DFT results

According to HISS, a Li interstitial adjacent to Sr on the Hf site in monoclinic hafnium dioxide (net spin 1 μB at charge +2 and 0 μB at charge +1) has a configuration coordinate displacement ΔQ for the +2/+1 transition of 3.43 amu^½ Å and a max. atomic displacement, +2/+1 of 0.26 Å. At the hybrid DFT (HSE06) level, C on the La site in hexagonal lanthanum(III) oxide (P-3m1, no. 164) (net spin 0 μB at charge -1 and 1 μB at charge -2, in a metastable form at charge -1) (remark: it has rearranged away from the named sites; one charge is never the lowest (negative U); the same atoms are lower as another defect) shows a configuration coordinate displacement ΔQ for the -1/-2 transition of 3.29 amu^½ Å and a max. atomic displacement, -1/-2 of 0.28 Å. According to HISS, Ni on the B site in cubic boron nitride (net spin 2 μB at charge +1 and 3 μB at charge 0) has a configuration coordinate displacement ΔQ for the +1/0 transition of 0.54 amu^½ Å and a max. atomic displacement, +1/0 of 0.05 Å. According to hybrid DFT (HSE06), near-interface O vacancy in SiO2/Si(001) (3.1 Å into the amorphous SiO2 from interface 2, at a site bonded to 2 Si) (remark: one site in one model; one charge is only metastable; its rebonding leaves an atom further out short of a bond; the defect moves or rebonds away from this site; not converged with the cell's size; this method missed its lab check; includes rebonding) has a configuration coordinate displacement ΔQ for the +2/0 transition of 15.6 amu^½ Å. At the hybrid DFT (HSE06) level, a substitutional Sb impurity adjacent to a substitutional C impurity in diamond cubic silicon (Fd-3m, no. 227) (net spin 0 μB at charge +1 and 1 μB at charge 0) (remark: the pair isn't bound at some charges) shows a configuration coordinate displacement ΔQ for the +1/0 transition of 2.04 amu^½ Å and a max. atomic displacement, +1/0 of 0.32 Å. According to hybrid DFT (HSE06), Al_Hf point defect close to the interface of amorphous HfO2 on amorphous Al2O3 (2.2 Å into the amorphous HfO2 from interface 2, at a site bonded to 6 O) (remark: one site in one model; a metastable level; involves a charge at which the stack's own anions bond to each other; not converged with the cell's size; this method missed its lab check; includes rebonding) has a configuration coordinate displacement ΔQ for the +1/0 transition of 11.3 amu^½ Å. At the HISS level, Pb on the Cd site in zinc-blende cadmium telluride (F-43m, no. 216) (net spin 0 μB at charge +2 and 1 μB at charge +1) shows a configuration coordinate displacement ΔQ for the +2/+1 transition of 3.69 amu^½ Å and a max. atomic displacement, +2/+1 of 0.13 Å. According to DFT (r2SCAN), Mg on the Si site adjacent to Mg on the Si site in 4H-silicon carbide (on the hexagonal site of Si and the quasi-cubic site of Si, net spin 5 μB at charge +1 and 4 μB at charge 0, in a metastable form at charge 0) (remark: the spin is unsure; one charge would lose its carrier to a band) has a configuration coordinate displacement ΔQ for the +1/0 transition of 0.42 amu^½ Å and a max. atomic displacement, +1/0 of 0.03 Å. At the hybrid DFT (HSE06) level, Zn_Al point defect close to the interface of amorphous Al2O3 on amorphous InGaZnO4 (0.4 Å into the amorphous Al2O3 from interface 2, at a site bonded to 4 O) (remark: one site in one model; involves a charge at which the stack's own anions bond to each other; this method missed its lab check; includes rebonding) shows a configuration coordinate displacement ΔQ for the +1/-1 transition of 17.1 amu^½ Å. At the hybrid DFT (HSE06) level, Zn_Hf point defect close to the interface of amorphous HfO2 on amorphous InGa3Zn2O8 (2.5 Å into the amorphous HfO2 from interface 2, at a site bonded to 6 O) (remark: one site in one model; a metastable level; includes a wider rearrangement of the stack; involves a charge at which the stack's own anions bond to each other; not converged with the cell's size; this method missed its lab check; includes rebonding) shows a configuration coordinate displacement ΔQ for the 0/-1 transition of 22.6 amu^½ Å. According to hybrid DFT (HSE06), Al_Zr point defect close to the interface of amorphous ZrO2 on amorphous Al2O3 (2.7 Å into the amorphous ZrO2 from interface 1, at a site bonded to 8 O) (remark: one site in one model; includes a wider rearrangement of the stack; involves a charge at which the stack's own anions bond to each other; not converged with the cell's size; this method missed its lab check; includes rebonding) has a configuration coordinate displacement ΔQ for the +1/-1 transition of 13.6 amu^½ Å. According to DFT (r2SCAN), C on the Si site in β-silicon nitride (P63/m, no. 176) (net spin 1 μB at charge +1 and 0 μB at charge 0) (remark: one charge would lose its carrier to a band) has a configuration coordinate displacement ΔQ for the +1/0 transition of 3.76 amu^½ Å and a max. atomic displacement, +1/0 of 0.66 Å. According to HISS, an O vacancy defect adjacent to La on the Zr site in ordered Hf0.5Zr0.5O2 (Pc, no. 7) (on the O site with 1 Hf + 2 Zr neighbours at a mean 2.11 Å, net spin 1 μB at charge -2 and 0 μB at charge -3) (remark: one charge is never the lowest (negative U)) has a configuration coordinate displacement ΔQ for the -2/-3 transition of 2.65 amu^½ Å and a max. atomic displacement, -2/-3 of 0.16 Å. At the HISS level, Au on the Mg site in cubic magnesia (MgO) (Fm-3m, no. 225) (net spin 0 μB at charge +3 and 1 μB at charge +2) shows a configuration coordinate displacement ΔQ for the +3/+2 transition of 1.57 amu^½ Å and a max. atomic displacement, +3/+2 of 0.23 Å. According to DFT (r2SCAN), an In vacancy defect adjacent to Sn on the Ga site in monoclinic IGZO (InGaZnO4) (P2/m, no. 10) (with its cations ordered, on the In site with 6 O neighbours at a mean 2.19 Å, net spin 1 μB at charge -1 and 0 μB at charge -2) (remark: the same atoms are lower as another defect) has a configuration coordinate displacement ΔQ for the -1/-2 transition of 1.10 amu^½ Å and a max. atomic displacement, -1/-2 of 0.06 Å. At the hybrid DFT (HSE06) level, vanadium (V, which isn't a vacancy) on Al's site in zinc-blende AlAs (F-43m) (net spin 2 μB at charge 0 and 3 μB at charge -1) shows a configuration coordinate displacement ΔQ for the 0/-1 transition of 2.33 amu^½ Å and a max. atomic displacement, 0/-1 of 0.19 Å. According to DD-r2SCAN, Y on the Al site in wurtzite aluminum nitride (net spin 1 μB at charge +1 and 0 μB at charge 0) has a configuration coordinate displacement ΔQ for the +1/0 transition of 1.76 amu^½ Å and a max. atomic displacement, +1/0 of 0.16 Å. At the DD-r2SCAN level, Os on In's site in bixbyite In2O3 (Ia-3) (on the In site with 6 O neighbours at a mean 2.19 Å, net spin 2 μB at charge +3 and 3 μB at charge +2, in a metastable form at charge +2) shows a configuration coordinate displacement ΔQ for the +3/+2 transition of 2.54 amu^½ Å and a max. atomic displacement, +3/+2 of 0.15 Å. At the hybrid DFT (HSE06) level, V_As near the interface of Al2O3 with cation-terminated In0.5Ga0.5As(001) (4.9 Å into the In0.5Ga0.5As from interface 1, the upper cation-terminated (001) face of In0.5Ga0.5As against Al2O3, at a site bonded to 2 Ga + 2 In) (remark: one site in one model; one charge is only metastable; includes a wider rearrangement of the stack; this method missed its lab check; includes rebonding) shows a configuration coordinate displacement ΔQ for the +1/-1 transition of 19.9 amu^½ Å. According to hybrid DFT (HSE06), near-interface As vacancy in HfO2/GaAs(110) (7.1 Å into the GaAs from interface 1, the upper (110) face of GaAs against HfO2, at a site bonded to 4 Ga) (remark: one site in one model; this method missed its lab check; includes rebonding) has a configuration coordinate displacement ΔQ for the +1/-1 transition of 16.9 amu^½ Å. According to hybrid DFT (HSE06), an H interstitial defect near the Al2SiO5–GaN(0001) interface (2.4 Å into the GaN from interface 2, the N face, (000-1), of GaN against Al2SiO5, bonded to 1 Ga + 1 N at charge +1, bonded to 2 Ga at charge -1) (remark: one site in one model; one charge is only metastable; this method missed its lab check; includes rebonding) has a configuration coordinate displacement ΔQ for the +1/-1 transition of 7.8 amu^½ Å. At the DD-r2SCAN level, As on O's site in monoclinic ZrO2 (P21/c) (on the O site with 3 Zr neighbours at a mean 2.09 Å, net spin 0 μB at charge +3 and 1 μB at charge +2, in a metastable form at charge +3) (remark: it has rearranged away from the named sites; one charge is never the lowest (negative U)) shows a configuration coordinate displacement ΔQ for the +3/+2 transition of 4.97 amu^½ Å and a max. atomic displacement, +3/+2 of 0.55 Å. According to DFT (r2SCAN), Tc on the Ge site in rutile germanium oxide (P42/mnm, no. 136) (net spin 1 μB at charge +2 and 2 μB at charge +1) has a configuration coordinate displacement ΔQ for the +2/+1 transition of 0.80 amu^½ Å and a max. atomic displacement, +2/+1 of 0.04 Å. At the hybrid DFT (HSE06) level, near-interfacial O_i defect in an a-Al2O3/a-In3GaZn2O8 stack (1.3 Å into the amorphous Al2O3 from interface 1, bonded to 2 O at charge +2, bonded to 3 Al at charge -2) (remark: one site in one model; includes a wider rearrangement of the stack; not converged with the cell's size; this method missed its lab check; includes rebonding) shows a configuration coordinate displacement ΔQ for the +1/0 transition of 11.2 amu^½ Å. At the HISS level, a F interstitial adjacent to Sc on the Ga site in wurtzite gallium(III) nitride (net spin 0 μB at charge +1 and 1 μB at charge 0) (remark: the same atoms are lower as another defect; one charge is never the lowest (negative U)) shows a configuration coordinate displacement ΔQ for the +1/0 transition of 6.33 amu^½ Å and a max. atomic displacement, +1/0 of 1.29 Å. At the hybrid DFT (HSE06) level, an O vacancy near the interface of HfSiO4 on Si(001) (0.7 Å into the amorphous HfSiO4 from interface 2, the lower (001) face of Si against HfSiO4, at a site bonded to 2 Hf + 1 Si) (remark: one site in one model; not converged with the cell's size; a lower structure may be missing; this method missed its lab check; includes rebonding) shows a configuration coordinate displacement ΔQ for the +2/0 transition of 17.3 amu^½ Å. At the hybrid DFT (HSE06) level, interstitial O adjacent to Zr on the Si site in quartz (silicon dioxide) (P3221, no. 154) (net spin 1 μB at charge -1 and 0 μB at charge -2, in a metastable form at charge -2) shows a configuration coordinate displacement ΔQ for the -1/-2 transition of 12.30 amu^½ Å and a max. atomic displacement, -1/-2 of 2.15 Å. At the hybrid DFT (HSE06) level, an O vacancy near the interface of SiO2 on the polar faces of 4H-SiC (model 3) (3.8 Å into the amorphous SiO2 from interface 1, the Si face, (0001), of 4H-SiC against SiO2, at a site bonded to 2 Si) (remark: one site in one model; a metastable level; includes a wider rearrangement of the stack; the carrier is trapped on other atoms nearby; its rebonding leaves an atom further out short of a bond; this method missed its lab check; includes rebonding) shows a configuration coordinate displacement ΔQ for the +1/0 transition of 19.7 amu^½ Å. According to DFT (r2SCAN), a H interstitial in molybdenite (molybdenum(IV) sulfide) (P63/mmc, no. 194) (net spin 0 μB at charge +1 and 1 μB at charge 0) has a configuration coordinate displacement ΔQ for the +1/0 transition of 2.06 amu^½ Å and a max. atomic displacement, +1/0 of 1.09 Å. At the hybrid DFT (HSE06) level, Pd on C's site in C (Fd-3m) (net spin 1 μB at charge +1 and 2 μB at charge 0) (remark: the spin is unsure) shows a configuration coordinate displacement ΔQ for the +1/0 transition of 1.41 amu^½ Å and a max. atomic displacement, +1/0 of 0.11 Å. According to DFT (r2SCAN), Rh on the Ga site in zinc-blende gallium(III) arsenide (F-43m, no. 216) (net spin 2 μB at charge 0 and 3 μB at charge -1) (remark: the spin is unsure) has a configuration coordinate displacement ΔQ for the 0/-1 transition of 2.19 amu^½ Å and a max. atomic displacement, 0/-1 of 0.09 Å. According to hybrid DFT (HSE06), a Pt interstitial in alpha-aluminium oxide (net spin 1 μB at charge +3 and 0 μB at charge +2) (remark: the same atoms are lower as another defect) has a configuration coordinate displacement ΔQ for the +3/+2 transition of 2.02 amu^½ Å and a max. atomic displacement, +3/+2 of 0.20 Å.